Computed values

Q: What does HSE06 on r2SCAN geometries give for an O atom (bonded to 2 In and 2 Zn at 1.95 to 2.21 Å) in amorphous InZnO_x (In/Zn = 1/1) (defect-free, quenched sample 1) (remark: such values missed their lab check; a learned potential made the glass)?
A: The ¹⁷O quadrupolar coupling constant C_Q is 1.39 MHz.

Task: estimate the HSE06 hybrid DFT result for self-trapped holes (a peroxide at charge +2) in amorphous In-Ga-Zn oxide (In:Ga:Zn = 5:1:6) (on atoms within a few Å of an O site at the top of the valence band, originally bonded to Zn at 1.87 Å, Zn at 1.87 Å, Zn at 1.93 Å) (remark: a learned potential made the glass; not checked against measurements, and a related check on crystals missed; one site in one model).
Answer: Ec − ε(+2/0) 1.43 eV and ε(+2/0) − Ev 0.65 eV

Q: What does r2SCAN+rVV10 on rev-vdW-DF2 geometries give for an ordered monolayer of the alkene C12H7F17 (Ge-H* + R-CH=CH2 → Ge-CH2CH2R*, R = 1H,1H,2H,2H-perfluorodecyl) on H/Ge(100)-(2×1) (1 H on each dimer atom) (3.13 molecules per nm², 2 per cell) (remark: this kind of calculation missed its lab check; such changes were mostly too negative)?
A: The coating-induced vacuum level shift without band bending is 0.51 eV.

Q: What does PBEsol ΔSCF on r2SCAN geometries give for interstitial Ag in monoclinic HfO2 in P21/c (charge +1, atom: Hf with 7 O at 2.07 to 2.24 Å and 1 Ag at 2.65 Å, 2.6 Å from the defect) (remark: such values missed their lab check, which had only other elements; the frozen core may make Hf's shifts 10 to 20% too large)?
A: The change in hafnium 4f binding energy from its perfect-crystal value is 0.25 eV.

Q: What does r2SCAN on r2SCAN+rVV10 geometries give for the (11-20) 180° domain wall in wurtzite Al0.833Sc0.083Ga0.083N (the armchair inversion boundary, one random arrangement of 240 sites) (remark: not checked against measurements)?
A: The wall energy is 270 mJ/m² and the mean ΔEDW,mig (flat wall, single step) is 296 mJ/m².

Q: What does DD-r2SCAN give for B on Si's site next to a vacancy of Si in diamond cubic Si in Fd-3m (net spin 1 μB at charge 0 and 2 μB at charge -1) (remark: the spin is unsure)?
A: The mass-weighted atomic displacement between the relaxed 0 and -1 charge states is 3.09 amu^½ Å and the max. atomic displacement, 0/-1 is 0.25 Å.

Task: estimate the r2SCAN+rVV10 result for the reaction NH2* → NH* + H* (decomposition of an adsorbed fragment; the group's H moves to a surface N atom that is three or more bonds from its site, and its N atom bonds to a surface Al atom that is two bonds from its site) at two bonded surface atoms (Al-NH2 and N-H) on otherwise clean AlN(11-20) (1.07 nm² cell).
Answer: change in outward dipole moment per cell from the initial surface to the transition state 0.08 e Å and change in the cell's outward dipole (with the products adsorbed, from the surface before the step) -0.03 e Å

Q: What does HSE06 (partly with r2SCAN force constants) + T-matrix and Boltzmann transport give for a Be_Si center in 3C-silicon carbide (charge -2, no free-carrier scattering, 1e20 defects/cm³) (remark: the same calculation in r2SCAN missed its lab check on dopants that give free carriers; the change in the bonds probably reaches beyond the atoms calculated)?
A: The mean phonon-defect scattering rate at 2 THz (mass perturbation only) is 0.029 ns⁻¹, the mean phonon-defect scattering rate at 3 THz (mass perturbation only) is 0.15 ns⁻¹, the mean phonon-defect scattering rate at 4 THz (mass perturbation only) is 0.48 ns⁻¹, the mean phonon-defect scattering rate at 6 THz (mass perturbation only) is 2.5 ns⁻¹, the mean phonon-defect scattering rate at 8 THz (mass perturbation only) is 9.5 ns⁻¹ and the mean phonon-defect scattering rate at 12 THz (mass perturbation only) is 67 ns⁻¹.

Task: estimate the PBE0-D3(BJ) result for the gas-phase reaction SiI(NMe2)3 → SiI(NMe2)2 + NMe2 (remark: not checked against measurements).
Answer: enthalpy of bond dissociation at 298 K 375.4 kJ/mol and reaction entropy at 298 K and 1 bar 205 J/(mol K)

Task: estimate the r2SCAN-D4//ωB97X-D3(BJ) result for CClBr2⁺ formation from gas-phase CClBr2I (e⁻ + CClBr2I → CClBr2⁺ + I + 2e⁻).
Answer: 0 K thermochemical limit for the reaction 9.30 eV

Task: estimate the HSE06 on r2SCAN geometries result for a Zn atom (neighbours O at 1.94, 1.96, 2.00 and 2.21 Å; nearest metal Ga at 3.08 Å; 2.61 Å from the defect) at interstitial H (charge +1; as a hydroxyl; nearest metals Zn at 2.6 Å, In at 2.6 Å, In at 2.7 Å, Ga at 3.3 Å and Ga at 3.6 Å) in low-density amorphous InGaZnO4 (4.75 g/cm³) (remark: such values missed their lab check; a learned potential made the glass; includes a lasting rearrangement of the glass; the sign means little, as η is near 1).
Answer: zinc-67 quadrupolar coupling C_Q 14.9 MHz and quadrupolar asymmetry 1

Q: What does transition-state theory on PBE0-D3(BJ) give for the gas-phase reaction Al(NEt2)3 + H2S → Al(NEt2)2(SH) + HNEt2 (remark: not checked against measurements; the reactants first form a complex; the barrier from the reactants' complex may be much higher)?
A: The log10 k_eff (s⁻¹) per molecule at 100 Pa co-reactant pressure and 200 °C is 4.1, the log10 k_eff (s⁻¹) per molecule at 100 Pa co-reactant pressure and 300 °C is 3.7 and the log10 k_eff (s⁻¹) per molecule at 100 Pa co-reactant pressure and 400 °C is 3.4.